PBEsol gives orthorhombic RuW3Ta4 [Pmmm] a density of states N(E) averaged over approximately E_F ± 0.4 eV of 0.504 states/eV per atom.
HSE06 predicts that monoclinic NiRhSi3Ge [Cm] (remark: doubtful: the average over energy may be far from the value at the Fermi level itself, and can even change the other way) has a density of states N(E) averaged over approximately E_F ± 0.4 eV of 0.177 states/eV per atom.
PBEsol gives tetragonal Pd2RhFe [P4/mmm] (spiral magnetic structure, 120° turn angle) a density of states N(E) averaged over approximately E_F ± 0.4 eV of 1.141 states/eV per atom and a largest local magnetic moment (spin contribution) of 3.107 Bohr magnetons.
rev-vdW-DF2 gives PtV2Se6 [C2/m] (spins alternating (010) planes) a density of states N(E) averaged over approximately E_F ± 0.4 eV of 0.617 states/eV per atom, a largest local magnetic moment (spin contribution) of 0.000 Bohr magnetons and an energy difference E − E_FM (reference initialized as FM) of 3.80 meV per V atom.
PBEsol gives rhombohedral VNiCo4S8 [R3m] (+1% isotropic strain within the (0001) plane) a density of states N(E) averaged over approximately E_F ± 0.4 eV of 0.516 states/eV per atom, a spin polarisation near the Fermi level of -7.13 %, a largest local magnetic moment (spin contribution) of 0.644 Bohr magnetons, an elastic strain energy of 1.997 meV/atom and a direction-averaged in-plane stress σ_ip (positive for tension) of 2.261 GPa.
TM gives Re2Sn2S7Se [P3m1] a density of states N(E) averaged over approximately E_F ± 0.4 eV of 0.456 states/eV per atom, a spin polarisation near the Fermi level of 28.67 % and a largest local magnetic moment (spin contribution) of 0.856 Bohr magnetons.
r2SCAN predicts that cubic NiPdScCd [F-43m] has a density of states N(E) averaged over approximately E_F ± 0.4 eV of 0.594 states/eV per atom.
PBEsol predicts that trigonal Bi3CuAuCo [P-3m1] (-1.6% isotropic strain within the (11-20) plane) has a density of states N(E) averaged over approximately E_F ± 0.4 eV of 0.650 states/eV per atom, an elastic strain energy of 4.195 meV/atom and a direction-averaged in-plane stress σ_ip (positive for tension) of -1.949 GPa.
PBEsol gives orthorhombic NiCo5Ir [Cmmm] (+3% biaxial (100) strain at constant perpendicular cell length) a density of states N(E) averaged over approximately E_F ± 0.4 eV of 1.297 states/eV per atom, a spin polarisation near the Fermi level of -41.67 %, a largest local magnetic moment (spin contribution) of 1.763 Bohr magnetons, an elastic strain energy of 30.25 meV/atom and a direction-averaged in-plane stress σ_ip (positive for tension) of 13.64 GPa.
HSE12s predicts that TaNbCo4 [P-3m1] (P-3m1 order with 38% unlike pairs) has a density of states N(E) averaged over approximately E_F ± 0.4 eV of 0.426 states/eV per atom, a spin polarisation near the Fermi level of 7.95 % and a largest local magnetic moment (spin contribution) of 2.330 Bohr magnetons.
HSE12s predicts that Ti8Fe6IrPt [I4/mmm] (-1% biaxial strain in the (110) plane) has a density of states N(E) averaged over approximately E_F ± 0.4 eV of 0.365 states/eV per atom.
SCAN+rVV10 predicts that ZrSnS3Se [Cm] has a density of states N(E) averaged over approximately E_F ± 0.4 eV of 0.126 states/eV per atom.
mTASK predicts that orthorhombic Ni5PtCo6 [Immm] has a density of states N(E) averaged over approximately E_F ± 0.4 eV of 0.730 states/eV per atom, a spin polarisation near the Fermi level of -69.21 % and a largest local magnetic moment (spin contribution) of 2.134 Bohr magnetons.
GFN1-xTB (tight binding) predicts that trigonal Ge3Si2C [P3m1] (+1% isotropic strain within the (10-10) plane) has a density of states N(E) averaged over approximately E_F ± 0.4 eV of 0.202 states/eV per atom, an elastic strain energy of 1.684 meV/atom and a direction-averaged in-plane stress σ_ip (positive for tension) of 1.339 GPa.
r2SCAN predicts that monoclinic Mo8W2Nb [C2/m] has a density of states N(E) averaged over approximately E_F ± 0.4 eV of 0.521 states/eV per atom.
HSE06 predicts that Hf6SnBi2 [P-62m] (P-62m order with 42% unlike pairs) has a density of states N(E) averaged over approximately E_F ± 0.4 eV of 0.419 states/eV per atom.